Calculated properties

With r2SCAN meta-GGA, we obtain for a neutral Ti vacancy (next to 3 Mo, 8 Nb and 3 Ti) in Ti5Nb5Mo2 (space group C2/m) (36-atom cell) a D(E) averaged from about 0.4 eV below to about 0.4 eV above EF of 1.301 states/eV per atom. Calculations on a neutral N_i center in Au2Ag7InSn2 (space group #156) (48-atom host supercell) with r2SCAN+SOC yield a D(E) averaged from about 0.4 eV below to about 0.4 eV above EF of 0.280 states/eV per atom. Calculations on Ga substituting for Ge in SrMg6Ge2 (space group P4/mmm) (1 in 8) with BEEF-vdW yield a D(E) averaged from about 0.4 eV below to about 0.4 eV above EF of 0.350 states/eV per atom. With r2SCAN meta-GGA, we obtain for a neutral V_Mg center (next to 3 Ir, 7 Mg and 4 Pd) in Mg6IrPd2 (space group #164) (36-atom host supercell) a D(E) averaged from about 0.4 eV below to about 0.4 eV above EF of 0.338 states/eV per atom. Calculations on a Si_O center (4-fold site) in plumbic oxide (PbO2) (space group #62) (substituted fraction x = 1/16) with HISS+SOC (remark: doubtful: the average over energy may be far from the value at the Fermi level itself, and can even change the other way) yield a D(E) averaged from about 0.4 eV below to about 0.4 eV above EF of 0.009 states/eV per atom. Calculations on Sr2Pt6BSb (space group #166) with r2SCAN+rVV10 yield a D(E) averaged from about 0.4 eV below to about 0.4 eV above EF of 0.296 states/eV per atom. With DFT (PBEsol), we obtain for P substituting for N in Ti3Ga2N (space group P4132) (1 in 4) a D(E) averaged from about 0.4 eV below to about 0.4 eV above EF of 0.655 states/eV per atom. Calculations on a neutral V_Se center (next to 2 Cd and 4 Sn) in Cd3SnSe4 (space group #123) (32-atom host supercell) with DFT (PBEsol) yield a D(E) averaged from about 0.4 eV below to about 0.4 eV above EF of 0.163 states/eV per atom.